Computed values

According to r2SCAN+U, Ac2FeSbO7 [Imma] has a heat of formation of -2.7 eV/atom. According to r2SCAN, AuZrSc [Pnma] has a calculated E_gap of 0.0 eV.